Calculated properties

Task: estimate the r²SCAN result for Au3VSe4 (P-43m) (+1.5% biaxial strain in the (110) plane).
Answer: average volume per atom 27.6 Å³ per atom

Task: estimate the r²SCAN result for As1 Cu3 S4 (Pmn2_1) ((100) in-plane biaxial strain of +0.5%).
Answer: maximum distance from S to its first-shell neighbors 2.306 angstrom and relative change in the (100) interplanar spacing -0.398 %

Task: estimate the GW (G₀W₀@HSE06) result for As1 La2 Nb1 O8 (I-4m2) ((100) in-plane biaxial strain of +2%).
Answer: calculated Eg (direct) 7.070 eV

Task: estimate the rVV10 result for Au2AsPSe8 (P1).
Answer: formation energy from the elements 0.05 eV atom⁻¹

Q: What does N12-SX give for Ba5 O15 V4 (P-3m1) (in the unit cell of Ba5Nb4O15)?
A: The calculated Eg (direct) is 2.598 eV.

Task: estimate the GGA-PBEsol result for Sc6Ga2O (Fm-3m).
Answer: bulk modulus B 87 GPa

Q: What does DFT-LDA give for Hf1 S3 Se1 Sn1 (Pm) (in the unit cell of TiSnS3Se)?
A: The electronic DOS in a window of about ±0.2 eV centered on the Fermi energy is 0.198 states/eV per atom.

Q: What does GGA-PBEsol give for C1 Si1 W2 (Pmc2_1) (in the unit cell of Ti2CSi)?
A: The electronic DOS in a window of about ±0.2 eV centered on the Fermi energy is 0.534 states/eV per atom.

Q: What does r²SCAN give for Be1 Cd2 Te3 (P3m1) ((0001) in-plane biaxial strain of +2.4%)?
A: The average volume per atom is 31.9 Å³ per atom.

Task: estimate the GGA-PBEsol result for Al2 As1 Bi5 In4 (P3m1) (in the unit cell of In4Al2AsSb5) (remark: without LO-TO splitting).
Answer: highest Γ-point phonon frequency 299 1/cm

Task: estimate the PET-MAD-S 1.6 (machine-learned potential) result for SnCd2SSe2 (P3m1).
Answer: lowest optical-branch frequency at the BZ center (negative for an imaginary mode) 45.08 1/cm

Task: estimate the HSE result for Ba1 Sn1 Sr1 (F-43m).
Answer: average volume per atom 46.6 Å³ per atom

Task: estimate the GGA-PBEsol result for W2NbMo5 (C2/m).
Answer: lowest optical-branch frequency at the BZ center (negative for an imaginary mode) 136.9 1/cm, electron-phonon coupling strength λ 0.296 and 300 K electron mean free path 17.28 nm

Q: What does PET-OMAD-S (machine-learned potential) give for TaW3Mo3Al (R3) (remark: without LO-TO splitting)?
A: The highest Γ-point phonon frequency is 325 1/cm.

Q: What does r²SCAN give for Cd1 F6 Pt1 (R-3) (remark: without LO-TO splitting)?
A: The highest Γ-point phonon frequency is 613 1/cm.

Task: estimate the GGA-PBEsol result for Br6 Cs1 Ge1 Sb1 (P312) (in the unit cell of CsSnSbBr6).
Answer: lowest optical-branch frequency at the BZ center (negative for an imaginary mode) -47.77 1/cm, mean electronic dielectric constant ε∞ 3.817 and n_avg (long-wavelength limit, mean over directions) 1.954

Q: What does GFN1-xTB (tight binding) give for As1 In4 P2 Sb1 (I-42m)?
A: The lowest optical-branch frequency at the BZ center (negative for an imaginary mode) is 13.88 1/cm.

Q: What does HSE give for MgSc2B6 (P6/mmm)?
A: The formation energy from the elements is -0.66 eV atom⁻¹.

Q: What does PET-OMAD-S (machine-learned potential) give for B2 RuHf (Pm-3m)?
A: The Voigt–Reuss–Hill shear modulus is 98.31 GPa, the VRH-averaged elastic modulus E is 252.8 GPa, the C11 is 373.6 GPa, the C12 is 107.9 GPa, the C44 is 80.24 GPa and the maximum phonon frequency at Γ (simulation cell) is 202.0 1/cm.

Q: What does r²SCAN give for GaAl5Sb6 (P3m1)?
A: The density is 4.407 g cm⁻³, the avg. NN distance rNN is 2.670 angstrom, the lattice parameter along the a axis is 4.364 angstrom, the c-axis length is 21.37 angstrom and the mean distance d_avg of the 4 nearest atoms from the Sb site is 2.672 angstrom.

Task: estimate the DFT-LDA result for barium aluminum tantalate (Fm-3m).
Answer: calculated Eg (direct) 3.624 eV

Task: estimate the SevenNet-0 (machine-learned potential) result for Bi2 O6 Ti1 Zn1 (R3).
Answer: formation energy from the elements -1.84 eV atom⁻¹

Task: estimate the GGA-PBEsol result for Al1 Cd1 Ga1 Na2 O8 Zn3 (P1) (remark: without LO-TO splitting).
Answer: highest Γ-point phonon frequency 712 1/cm

Q: What does rev-vdW-DF2 give for platinum monogermanide (Imm2) (in the unit cell of SnGe)?
A: The electronic DOS in a window of about ±0.4 eV centered on the Fermi energy is 0.533 states/eV per atom.

Task: estimate the optB86b-vdW result for HfMoB4 (Immm).
Answer: average volume per atom 9.3 Å³ per atom

Task: estimate the LC-ωPBE result for Sr2ScBiO6 (R-3).
Answer: average volume per atom 13.6 Å³ per atom

Task: estimate the r2SCAN+rVV10 result for Fe2Co (I4/mmm) (at 16 GPa).
Answer: electronic DOS in a window of about ±0.2 eV centered on the Fermi energy 0.386 states/eV per atom, mean magnitude of the group velocity on the Fermi surface 5.630 10⁵ m/s, spin polarization near the Fermi level -31.70 % and largest atomic spin magnetic moment 2.836 μB

Q: What does rSCAN give for Ag1 Zn2 Zr1 (Fm-3m)?
A: The formation energy from the elements is -0.18 eV atom⁻¹.

Q: What does TASK give for Mo2O3 (R-3c) (+0.5% uniaxial strain along [11-20])?
A: The electronic DOS in a window of about ±0.2 eV centered on the Fermi energy is 0.132 states/eV per atom.

Task: estimate the MS1 result for Au3 Rb1 S2 (P-3m1).
Answer: electron effective mass 0.37 m₀

Task: estimate the SCAN0 result for Cd1 Mg3 O4 (P-4m2).
Answer: average volume per atom 12.6 Å³ per atom

Task: estimate the EAM (force field) result for Ta1 W3 (Immm) ((001) in-plane biaxial strain of +2%).
Answer: lowest optical-branch frequency at the BZ center (negative for an imaginary mode) 117.5 1/cm